Simulation summary

formula & symmetry & case & method & remark & result & expt. \\
\hline
CS2 & No. 60 & - & HSE06+BSE & - & binding energy E_bind of the lowest momentum-direct exciton 2.243 eV & - \\
GeS2 & I-42d & +3% uniaxial strain along [001], other dimensions held & HSE06+BSE & - & binding energy E_bind of the lowest momentum-direct exciton 0.596 eV; spectral position of the lowest-energy bright exciton 3.255 eV; refractive index at 589 nm including excitonic effects 2.553 & unstrained GeS2 (amorphous): refractive index 2.1635 (at 532 nm) \\
YOBr & P4/nmm & - & HSE06+BSE & - & binding energy E_bind of the lowest momentum-direct exciton 0.467 eV; refractive index at 589 nm including excitonic effects 2.061 & - \\
C2MgN2Se2 & No. 14 & at a pressure of 1.5 GPa & HSE06+BSE & - & binding energy E_bind of the lowest momentum-direct exciton 0.726 eV; refractive index at 589 nm including excitonic effects 2.234 & - \\
C3H9IGe & P21/m & on the lattice of C3H9ISn & HSE06+BSE & - & binding energy E_bind of the lowest momentum-direct exciton 1.789 eV; refractive index at 589 nm including excitonic effects 1.824 & - \\
RbReO4 & No. 88 & - & G0W0+BSE & - & binding energy E_bind of the lowest momentum-direct exciton 3.189 eV; spectral position of the lowest-energy bright exciton 4.418 eV; refractive index at 589 nm including excitonic effects 1.663 & - \\
C14H10N4O4 & No. 2 & - & HSE06+BSE & - & binding energy E_bind of the lowest momentum-direct exciton 3.048 eV & - \\
CBrN & No. 107 & at a pressure of 4 GPa & HSE06+BSE & - & binding energy E_bind of the lowest momentum-direct exciton 1.486 eV; spectral position of the lowest-energy bright exciton 4.585 eV; refractive index at 589 nm including excitonic effects 1.901 & - \\
Ca2HfTiO6 & No. 124 & - & G0W0+BSE & - & binding energy E_bind of the lowest momentum-direct exciton 0.808 eV; spectral position of the lowest-energy bright exciton 4.229 eV; refractive index at 589 nm including excitonic effects 2.189 & - \\
BaSrAl2F10 & No. 5 & - & HSE06+BSE & - & binding energy E_bind of the lowest momentum-direct exciton 1.762 eV; refractive index at 589 nm including excitonic effects 1.460 & - \\
K4WO5 & No. 79 & - & HSE06+BSE & - & binding energy E_bind of the lowest momentum-direct exciton 1.625 eV; spectral position of the lowest-energy bright exciton 3.673 eV; refractive index at 589 nm including excitonic effects 1.827 & - \\
NaHSe & No. 40 & - & HSE06+BSE & - & binding energy E_bind of the lowest momentum-direct exciton 0.758 eV; spectral position of the lowest-energy bright exciton 2.606 eV; R at 589 nm 13.54 %; refractive index n (λ = 589 nm) 2.164 & - \\
Li5HCl4 & No. 139 & [110] axis strained uniaxially by -1% & HSE06+BSE & - & binding energy E_bind of the lowest momentum-direct exciton 1.118 eV; spectral position of the lowest-energy bright exciton 4.732 eV; refractive index at 589 nm including excitonic effects 1.910 & - \\
CsScMnI6 & No. 149 & - & HSE06+BSE & - & binding energy E_bind of the lowest momentum-direct exciton 1.073 eV; spectral position of the lowest-energy bright exciton 2.448 eV & - \\
Sr2MoO5 & No. 107 & - & G0W0+BSE & - & binding energy E_bind of the lowest momentum-direct exciton 2.136 eV; spectral position of the lowest-energy bright exciton 3.427 eV; refractive index at 589 nm including excitonic effects 1.856 & - \\
α-KrF2 & - & at a pressure of 1 GPa & HSE06+BSE & - & binding energy E_bind of the lowest momentum-direct exciton 4.275 eV; spectral position of the lowest-energy bright exciton 4.599 eV & - \\
double perovskite NaLa2TaO6 & - & +2.4% biaxial strain parallel to (100) & HSE06+BSE & doubtful & binding energy E_bind of the lowest momentum-direct exciton 0.956 eV; spectral position of the lowest-energy bright exciton 4.858 eV; refractive index at 589 nm including excitonic effects 2.131 & - \\
CO2 & No. 166 & - & HSE06+BSE & - & binding energy E_bind of the lowest momentum-direct exciton 5.167 eV; spectral position of the lowest-energy bright exciton 7.769 eV; strong-absorption onset (α = 10 μm⁻¹) 7.553 eV; R at 589 nm 4.076 %; refractive index n (λ = 589 nm) 1.506 & CO2 (cubic): refractive index 1.4 (at 589 nm, solid CO2) \\
Sc3SbIn2F14 & No. 44 & at a pressure of 15 GPa & HSE06+BSE & - & binding energy E_bind of the lowest momentum-direct exciton 0.954 eV; spectral position of the lowest-energy bright exciton 3.765 eV; refractive index at 589 nm including excitonic effects 1.980 & - \\
CaCO3 & No. 155 & - & HSE06+BSE & - & binding energy E_bind of the lowest momentum-direct exciton 3.307 eV; spectral position of the lowest-energy bright exciton 5.702 eV; refractive index at 589 nm including excitonic effects 1.716 & CaCO3 (calcite): refractive index 1.658 (at 589 nm, one index of a birefringent crystal) \\
BaLaZnNbO6 & No. 1 & - & HSE06+BSE & doubtful & binding energy E_bind of the lowest momentum-direct exciton 0.534 eV; spectral position of the lowest-energy bright exciton 4.364 eV; refractive index at 589 nm including excitonic effects 2.273 & - \\
C6H4ClNO2 & No. 1 & at a pressure of 2 GPa & HSE06+BSE & - & binding energy E_bind of the lowest momentum-direct exciton 2.289 eV; spectral position of the lowest-energy bright exciton 3.134 eV & - \\
SnH4 & No. 217 & - & HSE06+BSE & - & binding energy E_bind of the lowest momentum-direct exciton 1.423 eV; spectral position of the lowest-energy bright exciton 5.670 eV; refractive index at 589 nm including excitonic effects 1.830 & - \\
HgInN3O6 & No. 146 & - & HSE06+BSE & - & binding energy E_bind of the lowest momentum-direct exciton 1.363 eV & - \\